Computed values

Crystal & Space group & Case & Theory & Remark & E$_f$ [eV] \\
\hline
Hf$_3$Zr$_2$TaN$_6$ & P3m1, #156 & point defect Vac$_{Hf}^{×}$ (site 3 of 3), 48-atom supercell, elemental reference states & SevenNet-l3i5 (machine-learned potential) & - & 3.10 \\
Co2Al2Ge & P-3m1 & neutral Al-on-Ge antisite, 30-atom cell, from the pure elements & DFT (LDA) & doubtful: it includes the strain energy of another functional's geometry & -0.23 \\
NaTl$_2$MnCl$_6$ & I4/m, #87 & point defect Vac$_{Cl}^{×}$ (next to 1 Mn), 30-atom supercell, elemental reference states & DFT (r2SCAN) & - & 1.20 \\
Sc$_4$SbS$_3$ & P6$_3$/mmc, #194 & point defect Vac$_{Sc}^{×}$ (next to 6 S), 48-atom supercell, elemental reference states & r2SCAN+D3(BJ)-ATM & - & 1.36 \\
double perovskite LiLa$_2$MoO$_6$ & - & point defect Vac$_{Mo}^{×}$, 40-atom supercell, elemental reference states & DFT (r2SCAN) & - & 6.99 \\
LaRu2GeP & I4mm & neutral Ge-on-Ru antisite, 25-atom cell, from the pure elements & r2SCAN-L & doubtful: it includes the strain energy of another functional's geometry & 2.87 \\
Ti6CO2 & Pnnm & neutral C interstitial, 36-atom cell, from the pure elements & optB88-vdW & doubtful: it includes the strain energy of another functional's geometry & -1.57 \\
Zr$_5$C$_3$N$_2$ & R-3m, #166 & point defect Vac$_{Zr}^{×}$ (site 2 of 3), 40-atom supercell, elemental reference states & r2SCAN+SOC & doubtful: it includes the strain energy of another functional's geometry & 5.96 \\
Nb5Au2 & I4/mmm & neutral Au vacancy, 35-atom cell, Nb-rich & MACE-MPA-0 (machine-learned potential) & - & 1.09 \\
KLaIn$_2$Cl$_6$ & R3, #146 & point defect H$_{i}^{×}$, 30-atom supercell, elemental reference states & SOGGA11 & doubtful: it includes the strain energy of another functional's geometry & 1.97 \\
In$_5$Sn$_3$ & P4/mmm, #123 & point defect Vac$_{In}^{×}$ (site 1 of 3), 32-atom simulation cell, Sn-rich chemical potentials & PET-OMAD-S (machine-learned potential) & doubtful: it relaxed to a cell whose proportions differ from the given one's by over 8% & 0.42 \\
Ge$_2$Bi$_2$STe$_4$ & R3m, #160 & point defect Vac$_{Te}^{×}$ (next to 3 Ge), 36-atom supercell, elemental reference states & r2SCAN+rVV10 & - & 2.70 \\
SrNi$_2$V$_2$O$_8$ & R-3, #148 & point defect Va$_{V}^{×}$, 52-atom supercell, elemental reference states & hybrid DFT (HSE06) & doubtful: it includes the strain energy of another functional's geometry & 12.56 \\
SnGeSi$_{14}$ & Cm, #8 & point defect Cu$_{i}^{×}$, 48-atom supercell, elemental reference states & hybrid DFT (HSE06) & doubtful: it includes the strain energy of another functional's geometry & 1.59 \\
Ca$_2$MgCu$_2$ & P-3m1, #164 & point defect Vac$_{Ca}^{×}$, 30-atom supercell, elemental reference states & DFT (r2SCAN) & doubtful & 1.82 \\
Ni$_4$CuIn & F-43m, #216 & point defect Vac$_{Ni}^{×}$, 24-atom supercell, elemental reference states & DFT (PBEsol) & doubtful & 0.96 \\